r²SCAN gives Sr4IrIn (C2/c, no. 15) a density of states at the Fermi level with spin-orbit coupling of 0.41 per eV per atom.

r²SCAN+rVV10 predicts that NiPt2Se6 (C2/m) has a density of states at the Fermi level with spin-orbit coupling of 0.14 per eV per atom.